DFT results

At the HISS level, ordered AgFeSe₀.₅Te₁.₅ (No. 5) (remark: not the ground state) shows a density of states within about 0.2 eV of the Fermi level of 0.227 states/eV per atom, a spin polarisation near the Fermi level of 99.58 % and a largest spin moment on one atom of 3.547 μB.